First-principles data

We ran PBEsol on NaGeTaO5 in C2/c and found that its calculated band gap is 3.40 eV.
When substitutional F on the O site (F_O) in CuBiOTe in P4/nmm (site fraction 1/8) is calculated with SevenNet-0 (machine-learned potential), the substitution energy is -0.13 eV.
When In2AlGaSb4 in P-42m is calculated with PET-MAD-S 1.6+D3(BJ) (machine-learned potential), the volume is 31.5 Å³ per atom.
We ran HSE06 on the (101) surface of β-Cu2HgI4 in I-42m (16.7 Å film) and found that its electron affinity is 4.25 eV.
We ran PBEsol on substitutional Sn on the Sb site (Sn_Sb) in Mg6GaSb in Pmm2 (site fraction 1/4) and found that its density of states within about 0.4 eV of the Fermi level is 0.441 states/eV per atom.
We ran HSE06@PBE on an isolated sheet of BiSbTe3 in R3m (1-layer slab) (remark: doubtful) and found that its electron affinity is 3.99 eV.
We ran LDA on the FeNiP4(1 1 0) surface in P2/m (7.5 Å thick) (remark: doubtful) and found that its work function is 5.42 eV.
We ran MACE-MPA-0 (machine-learned potential) on CaPbHfTiO6 in Pm (remark: doubtful: the cell and its end members may not have kept one structure) and found that its energy of mixing from CaPbTi2O6 and CaPbHf2O6 in the Pmm2 structure is 9.910 meV/atom.
When the (010) surface of Ni3AgZn4 in Cmmm (18.0 Å film) is calculated with PBEsol, the surface energy is 1.99 J/m².
When substitutional Ta on the Hf site (Ta_Hf) in HfSiC2 in R3m (site fraction 1/7) is calculated with LDA (remark: doubtful), the net spin moment of the cell is 0.001 μB and the largest spin moment on one atom is 0.000 μB.
When the (001) surface of Cu2Sb in P4/nmm (6.2 Å film) is calculated with PET-OMAD-S (machine-learned potential), the surface energy is 0.49 J/m².
We ran SevenNet-0 (machine-learned potential) on substitutional As on the S site (As_S) (site 2 of 2) in ordered HfS0.5Se0.5Te in Cm (site fraction 1/4) (remark: doubtful: it includes the strain energy of another functional's geometry) and found that its substitution energy is 1.77 eV.